| compound | space group | functional | result |
|---|---|---|---|
| Y$_{3}$Zn$_{3}$Ga$_{2}$ | Cmcm | r2SCAN | reflectance at 450 nm 45 %; reflectance at 550 nm 51 %; reflectance at 633 nm 56 %; reflectance at 650 nm 57 % |
| CaAu$_{5}$ | F$\bar{4}$3m | r2SCAN | calcium electric field gradient (V$_{zz}$) 0.00 ×10²¹ V/m² |
| cubic Sr$_{2}$NiWO$_{6}$ | - | r²SCAN+U | m$_{e}$* 2.60 mₑ |
| La$_{2}$Au$_{3}$InGe$_{4}$ | P$\bar{4}$m2 | r2SCAN | D$_{calc}$ 9.70 g/cc |
| CaMo13P9 | P-6m2 | r2SCAN | unscreened free-electron (Drude) plasma energy 2.30 eV; unscreened plasma energy (minimum over polarisation directions) 1.91 eV; lowest bulk plasmon energy 21.97 eV; absorptance averaged over the solar spectrum in the opaque limit 41 %; T$_{vis}$ of a 10 nm film 20 %; hyperbolic spectral bandwidth Δ(ħω) 0.00 eV |
| LaBi$_{2}$Cu$_{2}$O$_{4}$S$_{2}$ | I4/mmm | r²SCAN+rVV10 | CIELAB lightness 54; CIELAB a* 8; CIE b* -1; chroma C* 8 |
| NaTbF$_{4}$ | I4$_{1}$/amd | r2SCAN | energy separation between the two highest valence bands 0.10 eV |
| NpPuO$_{5}$ | C2/c | r²SCAN shifted to the HSE06 gap | refractive index n at 589 nm for polarisation normal to (100) 2.18; n$_{c}$(589 nm) 2.34; n (E ∥ b, λ = 589 nm) 2.54 |
| KCuS | Pnma | r²SCAN+rVV10 | formation enthalpy -0.83 eV per atom |
| CsBi$_{2}$Cl$_{7}$ | Cmmm | r2SCAN | r²SCAN bandgap excluding SOC 2.17 eV |
| Fr2SeF6 | P-3m1 | r2SCAN | average Fr Bader charge 0.95 e; average Se Bader charge 2.31 e; average F Bader charge -0.70 e |
| C$_{7}$H$_{5}$Br$_{2}$O$_{2}$Re | P2$_{1}$/m | HSE06 | calculated bandgap 2.59 eV |